DFT results

Formula, Space group, Theory, Atomic volume [A^3/atom]
Ta₃Pd intermetallic, "Cmmm, No. 65", DFT (PBEsol), 17